Calculated properties

Formula  Symmetry  System  Functional  Remark  Result
BaAg₂In₂ intermetallic  Cmme  Zr_Ba center, 1/6 substitution  r2SCAN+SOC  -  mean density of states in a window of roughly ±0.4 eV centred on E_F 0.578 states/eV per atom
Mg₉Si₅ (magnesium silicide)  P6₃/m  -  AM05  -  mean density of states in a window of roughly ±0.4 eV centred on E_F 0.134 states/eV per atom
RhCoPt₂ intermetallic  R3̄m  (112̄0) surface, film thickness 6.7 Å  HSEsol  doubtful: it includes the strain energy of another functional's geometry  surface energy per unit area 2.26 J m⁻²
Mg₂Ga intermetallic  P31c  Ge_Ga center (9-fold site), 1/18 substitution  mBEEF  doubtful: the cells may differ in a second way, such as a distortion that only some of them made, so their differences needn't come from the stated change  mean density of states in a window of roughly ±0.4 eV centred on E_F 0.325 states/eV per atom
ScHfZr₂N₄ (scandium hafnium zirconium nitride)  P2/m  neutral Cᵢ center, supercell size: 32 atoms, reference: pure elements  DFT (PBEsol)  -  E_f 4.55 eV
Ca₂ScO₃ (calcium scandium oxide)  -  (001) surface slab, thickness ≈ 10 Å, indexed as {110} in the underlying cubic cell  DFT (PBEsol)  -  lattice constant a 3.249 Å; cell length b 4.633 Å; mean nearest-neighbor separation 2.224 Å; vertical distance between the top and bottom atoms 8.553 Å
MoNi₂ intermetallic  P6/mmm  (112̄0) surface, film thickness 10.1 Å  r2SCAN meta-GGA  -  mean nearest-neighbor separation 2.400 Å; extent of the slab's atomic coordinates along the surface normal 8.208 Å; shortest interatomic distance 2.332 Å
Ca₂IrZn₆ intermetallic  P3̄m1  (0001) surface, film thickness 11.9 Å  vdW-DF-C09  -  vacuum work function 3.47 eV